Simulation summary

With r2SCAN + T-matrix and Boltzmann transport, we obtain for an As_N center in indium nitride (electrically neutral, 1x10^20 defects/cc) (remark: this method missed its lab check) a mean rate of pure mass-difference scattering of phonons by defects at 0.5 THz of 0.0057 ns⁻¹, a mean rate of pure mass-difference scattering of phonons by defects at 1 THz of 0.096 ns⁻¹, a mean rate of pure mass-difference scattering of phonons by defects at 1.5 THz of 0.54 ns⁻¹, a mean rate of pure mass-difference scattering of phonons by defects at 2 THz of 2.2 ns⁻¹, a mean rate of pure mass-difference scattering of phonons by defects at 3 THz of 8.6 ns⁻¹ and a mean rate of pure mass-difference scattering of phonons by defects at 4 THz of 5.1 ns⁻¹.
With ωB97M-V//ωB97X-D3(BJ), we obtain for the reaction of RuF₅ with CH₃OH to form Ru(CH₃O)F₄ and HF in the gas phase an Eckart tunneling coefficient of the highest-lying transition state at 100 °C of 1, an Eckart tunneling coefficient of the highest-lying transition state at 200 °C of 1, an Eckart tunneling coefficient of the highest-lying transition state at 300 °C of 1 and an Eckart tunneling coefficient of the highest-lying transition state at 400 °C of 1.
Calculations on the reaction N(g) → N(surface) on initially bare Si(100), with buckled dimers (p(2×2)), after adsorbing 3.4 N per nm² (1.18 nm² cell) with RPBE//r2SCAN+rVV10 (remark: r2SCAN+rVV10 missed its lab check on metals; a rebuilt layer, which a real surface needn't reach) yield an average reaction energy from zero to this coverage of -5.90 eV.
Calculations on the band of the bend of OH bonded to Si (the lower in wavenumber of 2 such; one mode per cell) at the reacting site after the step O-H* + SiMe2(NMe2)2 → O-SiMe2(NMe2)* + HNMe2 on α-cristobalite SiO₂(101) with a single-silanol density of 4.9 nm⁻² (supercell cross-section 1.6 nm²) with rev-vdW-DF2 (remark: such values missed their lab check in r2SCAN+rVV10; the product may have lower forms) yield a harmonic frequency ω of 1042 cm^-1.
Calculations on a top Mg atom (originally bonded to 5 F) carrying 1 THF on (110) facet of MgF₂ (1.58 nm^2 surface supercell) with r2SCAN+rVV10 yield a q_Bader(Mg) of 1.79 e, an overall QTAIM (Bader) charge of the ligands of 0.02 e, a distance the Mg atom is displaced outwards of 0.17 angstrom, a shortest Mg–surface bond length of 1.99 angstrom and a residual coordination number of the Mg atom to the surface of 5.
Calculations on the reaction O-H* + WF6 → O-WF5* + HF (first ligand exchange) on hydroxylated wurtzite ZnO(10-10), with 3.0 terminal OH, 3.0 bridging OH and 3.0 H2O per nm² (1.34 nm² cell) with HSE06-D3(BJ)//r2SCAN+rVV10 (remark: r2SCAN+rVV10 missed its lab check on barriers; other bonds change too) yield an activation energy with respect to the adsorbed reactant of 1.11 eV, a transition-state energy relative to the separated reactants of -0.69 eV, a reverse reaction barrier relative to the adsorbed product state of 0.70 eV and an energetic span δE, max(E_j − E_i) with state j after state i, desorption included of 1.11 eV.
With r2SCAN with HSE06 band edges, we obtain for a K_Y center in YAl₃N₄ (Cm) (ordered alloy) (remark: the host's gap may be too narrow) a transition level ε(+/0) measured from the VBM of 1.14 eV, a transition level ε(+/0) measured down from the CBM of 2.57 eV, a transition level ε(0/-) measured from the VBM of 1.54 eV, a transition level ε(0/-) measured down from the CBM of 2.17 eV, a transition level ε(-/2-) measured from the VBM of 1.99 eV and a transition level ε(-/2-) measured down from the CBM of 1.72 eV.
With RPBE//rev-vdW-DF2, we obtain for SiH₄ on Si-terminated TaSi₂(101̄2) with 6.5 I atoms per nm² preadsorbed (cell cross-section 1.53 nm^2) (remark: the same calculation in rev-vdW-DF2 missed its lab check on clean surfaces; the surface itself rearranges; an adsorbed state may be short-lived; the search may have missed a lower arrangement of the layer) an adsorption energy (negative values indicate binding) of 0.05 eV.
With r2SCAN-D4/SMD//B3LYP-D4, we obtain for the water-induced splitting of the Si–N linkage of Si(NH₂)₃-NH₂ (a molecular model of silicon nitride) in aqueous media (associative reaction in pure water with 2 more waters included explicitly, alternative to the lowest route found) (remark: this method missed its lab check; ωB97M-V's Si-N barriers are far below those from measured etch rates) a free energy of activation ΔG_act (25 °C, max. rise from reactants or any prior minimum) of 68.2 kJ/mol.
With RPBE//r2SCAN+rVV10, we obtain for the reaction 1/2 Cl2(g) → Cl(surface) on initially bare Co(0001), after adsorbing 1.6 Cl per nm² (0.63 nm² cell) (remark: r2SCAN+rVV10 missed its lab check) an average reaction energy from zero to this coverage of -1.90 eV.
With RPBE on r2SCAN geometries, we obtain for solute Cr atoms in dititanium nitride (P4₂/mnm) (chemical potentials bounded by the elemental phases or spontaneous vacancy formation, competing compounds not considered) (remark: not checked against measurements; this route is in doubt) a Q_int (equilibrium, Ti-rich, from the most stable site) of 3.25 eV and a Q_int (equilibrium, N-rich, from the most stable site) of 5.03 eV.
Calculations on interstitial O near the interface of Al2O3 on cation-terminated In0.5Ga0.5As(001) (6.0 Å into the In0.5Ga0.5As from interface 2, the lower cation-terminated (001) face of In0.5Ga0.5As against Al2O3, bonded to 1 As + 1 Ga + 1 In at charge +2, bonded to 2 Ga + 2 In at charge -2) with TASK (remark: one site in one model; its depth differs with its charge; the same calculation in HSE06 missed its lab check) yield a spacing of the (q/q−1) and (q+1/q) charge transition levels, U_eff = ε(q/q−1) − ε(q+1/q), at q = +1 of -0.19 eV.
Calculations on C at the coincidence interface of Mo(110) with two sheets of graphene (one solute atom per 1.12 nm², matched at 16:22 surface cells, rotated by 6.2°, graphene strained by -0.1% and -2.6%) with RPBE+D4 (remark: not checked against measurements; an idealized interface, with no sites tried inside the graphene; its dispersion energy is unsure; its electronic state is unsure) yield an impurity segregation energy at the preferred site with respect to an interstitial position in bulk Mo (negative = exothermic) of -1.43 eV.
Calculations on the pre-reaction complex of the gas-phase silylation RhCl₃ + SiHCl₃ → Rh(SiCl₃)Cl₂ + HCl (calculated as a singlet) with r2SCAN-D4//ωB97X-D3(BJ) (remark: not checked against measurements; a ground state's spin is unsure) yield an enthalpy relative to the separated reactants at 298 K of -76.2 kJ/mol.
With ωB97M-V//r2SCAN+rVV10, we obtain for the ligand transfer F* + In(CH3)3 → CH3* + InF(CH3)2, which hands CH3 to a top Sc atom (originally bonded to 5 F) on 5-fold site on the ScF₃(100) surface (1.62 nm^2 surface supercell) (remark: not checked against measurements; the product has a lower form) a reaction energy from the separated reactants to the separated products of 1.97 eV.
With PBEsol ΔSCF on r2SCAN+rVV10 geometries, we obtain for a C atom (in C6H15NSi; bonded to 3 H and C; one of 3 alike) of reacted SiH3(NiPr2) (split into C6H16NSi (on W) and H (on W)) on clean W(110) (surface concentration Γ = 0.88 nm⁻²) (remark: not checked against measurements; other products may be lower; the hole is probably overscreened in this small cell; a charge-transfer final state, so the main line may lie higher) an E_B(C 1s) + Φ(adsorbate-free surface) − E_B(C 1s, C bonded to 3 H and C in SiH₃(NiPr₂) gas) of -0.25 eV.
With transition-state theory on r2SCAN+rVV10, we obtain for the reaction O-H* + O-AlMe(OiPr)* → (O)2Al(OiPr)* + CH4 (later ligand exchange; following O-H* + AlMe2(OiPr) → O-AlMe(OiPr)* + CH4; the grafted Al is bonded to one O and one OH of the surface) on hydroxylated m-HfO₂(1̄11) with 2.3 terminal and 2.3 bridging OH groups per nm² (periodic surface cell, 1.31 nm²) (remark: this method missed its lab check on barriers) a base-10 logarithm of the barrier-crossing rate constant in s⁻¹ at 100 °C of -8.4, a base-10 logarithm of the barrier-crossing rate constant in s⁻¹ at 200 °C of -3.9, a base-10 logarithm of the barrier-crossing rate constant in s⁻¹ at 300 °C of -0.9 and a base-10 logarithm of the barrier-crossing rate constant in s⁻¹ at 400 °C of 1.1.
With HSE, we obtain for Ru on Ge's site in zinc-blende GeSi (F-43m) (remark: unreliable, as a larger cell changes the relaxation energy greatly) a relaxation energy for hole capture in charge state -1 of 0.26 eV.
With r²SCAN, we obtain for hydrogen trapped by the niobium vacancy in niobium disilicide (P6₂22) (remark: not checked against measurements) a log10 of the vacancy-to-host-atom ratio at which half of the hydrogen is trapped at 100 °C of -7.8, a log10 of the vacancy-to-host-atom ratio at which half of the hydrogen is trapped at 400 °C of -4.7 and a log10 of the vacancy-to-host-atom ratio at which half of the hydrogen is trapped at 800 °C of -3.3.
With PBEsol + Kubo-Greenwood, we obtain for anti-site disordering in Pt₂Al₃ (P3̄m1) (long-range order parameter S = 0.00, with 1 fully ordered and 0 fully disordered, static lattice, directionally averaged) (remark: not checked against measurements; the lattice partly rebuilt itself on relaxing; a cell changed shape, which a film might not allow; not fully relaxed) a ρ_res of 156 μΩ·cm.
With ωB97M-V//r2SCAN+rVV10, we obtain for NH₂ adsorbed on the hydroxylated (11̄02) surface of α-Al₂O₃ carrying 4.1 terminal and 4.1 bridging OH per nm² (molecular adsorbate, areal density 0.82 nm⁻²) (remark: not checked against measurements) an E_ads (negative for stable adsorption) of -1.68 eV.
With HSE, we obtain for interstitial Mo in GaAlSb2 (P-4m2) (an ordered alloy) (remark: a lower state may be missing; this method missed its lab check on levels) a PL FWHM (300 K, electron capture, initial charge +1) of 0.17 eV.
Calculations on the gas-phase ligand-exchange reaction HfH(CH₃O)₃ + AlH₃ → HfH₂(CH₃O)₂ + AlH₂(CH₃O) with ωB97M-V//ωB97X-D3(BJ) (remark: not checked against measurements) yield a ΔH of reaction at 298 K of 44.4 kJ/mol, a reaction Gibbs free energy (T = 100 °C, p = 1 bar) of 31.2 kJ/mol, a reaction Gibbs free energy (T = 200 °C, p = 1 bar) of 26.5 kJ/mol, a reaction Gibbs free energy (T = 300 °C, p = 1 bar) of 21.5 kJ/mol and a reaction Gibbs free energy (T = 400 °C, p = 1 bar) of 16.4 kJ/mol.
With r2SCAN+rVV10, we obtain for the reaction MeOH → OMe* + H* (dissociative adsorption) on bare InP(110) facet (periodic surface cell, 1.47 nm²) a d(H–P) at the TS (bond formed) of 1.55 angstrom, a d(O–In) at the TS (bond formed) of 2.12 angstrom, a TS bond length of the H–O bond that is cleaved of 1.55 angstrom and a lower bound on the size of the imaginary frequency along the reaction coordinate at the TS of 844 cm^-1.
Calculations on the reaction Si3H8* → SiH3SiH2* + SiH3* on Si-terminated MnP-type RhSi(011) (axes b < a < c) precovered with 4.4 CH2CHCH2 per nm² (cell cross-section 1.58 nm^2) with harmonic transition-state theory on rev-vdW-DF2 (remark: this method missed its lab check on clean surfaces' barriers; the layer rearranges into a higher form than its reference, and a lower one may exist; no saddle, and the path may rise further) yield a log10 k_b (s⁻¹ per site, unit coverages) at 300 °C of -17.6.
Calculations on a C atom (bonded to 3 F and C; C-F 1.33 to 1.35 Å, C-C 1.53 Å) of intact adsorbed hexafluoroacetylacetone (enol) on clean Pt(111) (surface concentration Γ = 0.94 nm⁻²) with RPBE ΔSCF on r2SCAN+rVV10 geometries (remark: not checked against measurements) yield a core-level C 1s binding-energy shift (relative to C bonded to 3 F and C in gaseous Hhfac, 1.32, 1.34, 1.35 and 1.54 Å from its heavy neighbours, after adding the adsorbate-free surface's work function) of -2.10 eV.
Calculations on a Ga atom (bonded to 4 O; 3.77 Å from the defect) at an O vacancy (charge +2; the missing O was bonded to 2 Ga and 1 Zn; nearest metals Ga at 2.0 Å, Ga at 2.3 Å, Zn at 2.5 Å, Ga at 3.1 Å and Ga at 3.4 Å) in amorphous gallium zinc oxide with an atomic Ga:Zn ratio of 2:1 with r²SCAN (remark: such values missed their lab check; a learned potential made the glass; includes a lasting rearrangement of the glass; the sign means little, as η is near 1) yield a ⁷¹Ga quadrupole coupling C_Q (eQV_zz/h) of 20.3 MHz and an EFG asymmetry parameter η of 0.94.
With binary-encounter-Bethe (BEB) theory on G0W0 levels//ωB97X-D3(BJ), we obtain for gaseous Sn(allyl) (name: (allyl)tin) (remark: not checked against measurements) a total ionisation cross section σ_ion for 50 eV electrons of 13.3 Å², a total ionisation cross section σ_ion for 70 eV electrons of 13.3 Å², a total ionisation cross section σ_ion for 100 eV electrons of 12.3 Å², a total ionisation cross section σ_ion for 200 eV electrons of 9.17 Å², a total ionisation cross section σ_ion for 500 eV electrons of 5.14 Å² and a total ionisation cross section σ_ion for 1000 eV electrons of 3.06 Å².
Calculations on F on O's site in amorphous In-Ga-Zn oxide (In:Ga:Zn = 1:3:2) (at an O site originally bonded to Ga at 1.85 Å, In at 2.09 Å, In at 2.09 Å) with DD-PBE0 (remark: a learned potential made the glass; not checked against measurements; one site in one model) yield a Fermi level, counted upwards from the conduction band minimum, at which the ion takes two electrons and parts into a neutral O vacancy and a distant ion (charge +1) of -0.22 eV.
With binary-encounter-Bethe (BEB) theory on Hartree-Fock orbitals with an ωB97M-V threshold, we obtain for gaseous InBr3(CO) (name: tribromo(carbonyl)indium) (remark: not checked against measurements) an electron collisional ionisation rate coefficient in a Maxwellian plasma with kT_e = 2 eV of 4.1e-16 m³/s and an electron collisional ionisation rate coefficient in a Maxwellian plasma with kT_e = 3 eV of 3.7e-15 m³/s.
With r2SCAN+rVV10, we obtain for the reaction HI(g) → I(surface) + 1/2 H2(g) on reconstructed C54 TiSi₂(001) slab with 11.5 I per nm² adsorbed (1.57 nm^2 surface supercell) (remark: not checked against measurements; a rebuilt layer, which a real surface needn't reach) an average reaction energy from zero to this coverage of -1.23 eV.
With TASK on r2SCAN+rVV10 geometries, we obtain for a shorted capacitor of polar (Pca21) Hf0.5Zr0.5O2 (001) between Mo(110) electrodes (8 cation planes thick, ordered alloy, bcc Mo strained to fit the film, abrupt single-domain model, polarization counted from cubic fluorite, with 1/6 O added for each outermost cation at its top interface, polarized toward the top interface) (remark: not checked against measurements) an E_⊥ in the film (normal to the film plane, negative if opposing P) of 0.2 MV/cm.